Calculated properties

Formula  Symmetry  Theory  Volume [Å³/atom]
ScZr4Cu  P4/mmm  r²SCAN  21